formula; space group; functional; magnetic moment [μB/atom]
Hf2Co2Al; #65; r2SCAN; 0.00